First-principles data

Within DFT-r2SCAN, TaNiAl [Pnma, no. 62] is found to have a crystal density of 10.43 g cm⁻³, an energy relative to competing phases of 138 meV atom⁻¹, a cohesive energy E<sub>c</sub> of 5.74 eV atom⁻¹ and a density of states at the Fermi energy of 0.27 per eV per atom.

Within r2SCAN+rVV10, CsGeBr<sub>2</sub>Cl [P3m1, no. 156] is found to have a crystal density of 3.96 g cm⁻³, an energy relative to competing phases of -2 meV atom⁻¹ and a cohesive energy E<sub>c</sub> of 3.16 eV atom⁻¹.

Within DFT-r2SCAN, layered perovskite K<sub>2</sub>SrTa<sub>2</sub>O<sub>7</sub> is found to have a crystal density of 6.16 g cm⁻³, an energy relative to competing phases of -63 meV atom⁻¹ and a cohesive energy E<sub>c</sub> of 6.28 eV atom⁻¹.

Within r2SCAN+rVV10, RbCr<sub>2</sub>HTe<sub>2</sub> [P4/mmm, no. 123] is found to have a crystal density of 5.31 g cm⁻³, an energy relative to competing phases of -13 meV atom⁻¹, a cohesive energy E<sub>c</sub> of 3.16 eV atom⁻¹ and a density of states at the Fermi energy of 0.61 per eV per atom.

Within DFT-r2SCAN, RbTaTe<sub>3</sub> [P6<sub>3</sub>/mmc, no. 194] is found to have a crystal density of 6.04 g cm⁻³, an energy relative to competing phases of -37 meV atom⁻¹, a cohesive energy E<sub>c</sub> of 3.80 eV atom⁻¹ and a density of states at the Fermi energy of 0.34 per eV per atom.

Fe<sub>3</sub>GaTe<sub>2</sub> [P6<sub>3</sub>/mmc, no. 194] was studied in r2SCAN+rVV10, where its crystal density equals 6.90 g cm⁻³, its energy relative to competing phases equals 78 meV atom⁻¹, its cohesive energy E<sub>c</sub> equals 3.90 eV atom⁻¹ and its density of states at the Fermi energy equals 0.59 per eV per atom.

YCuTe<sub>2</sub> [R3m, no. 160] was studied in DFT-r2SCAN, where its crystal density equals 5.83 g cm⁻³ and its cohesive energy E<sub>c</sub> equals 4.19 eV atom⁻¹.

Experimentally, NH4I3 (Pnma) has a density of 3.817 g/cm³ (single crystal, X-ray density, X-ray diffraction). Within r2SCAN+D4, NH<sub>4</sub>I<sub>3</sub> [R3m, no. 160] is found to have a crystal density of 3.87 g cm⁻³ and an energy relative to competing phases of 32 meV atom⁻¹.

In experiments on CuInSe2 (I-42d), the density is 5.77 g/cm³ (chalcopyrite) and the cohesive energy is 3.239 eV per atom (heat of atomization). Within DFT-r2SCAN, α-CuInSe<sub>2</sub> is found to have a crystal density of 5.68 g cm⁻³, an energy relative to competing phases of -35 meV atom⁻¹ and a cohesive energy E<sub>c</sub> of 3.40 eV atom⁻¹.

Experimentally, Co2Mn3O8 (orthorhombic, Pmn21) has a density of 5.13 g/cm³. Co<sub>2</sub>Mn<sub>3</sub>O<sub>8</sub> [P6<sub>3</sub>mc, no. 186] was studied in r2SCAN+U, where its crystal density equals 5.16 g cm⁻³ and its energy relative to competing phases equals 14 meV atom⁻¹.

Within r2SCAN+U, SrMnO<sub>3</sub> [R-3m, no. 166] is found to have a crystal density of 5.33 g cm⁻³ and an energy relative to competing phases of 16 meV atom⁻¹.

Within DFT-r2SCAN, Ca<sub>2</sub>AlSbO<sub>6</sub> [P2<sub>1</sub>/c, no. 14] is found to have a crystal density of 4.90 g cm⁻³, an energy relative to competing phases of -12 meV atom⁻¹ and a cohesive energy E<sub>c</sub> of 5.53 eV atom⁻¹.

Li6Mg3Bi4 [R3m] was studied in DFT-r2SCAN, where its crystal density equals 5.07 g cm⁻³, its energy relative to competing phases equals 16 meV atom⁻¹ and its cohesive energy E<sub>c</sub> equals 2.38 eV atom⁻¹.

Au6SeS3 [P2] was studied in r2SCAN+D4, where its crystal density equals 9.55 g cm⁻³.

Within DFT-r2SCAN, L21 Ni<sub>2</sub>FeAl is found to have a crystal density of 7.17 g cm⁻³, a cohesive energy E<sub>c</sub> of 4.74 eV atom⁻¹ and a density of states at the Fermi energy of 0.961 per eV per atom.

MoSBr [F-43m, no. 216] was studied in r2SCAN+D4, where its crystal density equals 5.57 g cm⁻³ and its energy relative to competing phases equals -40 meV atom⁻¹.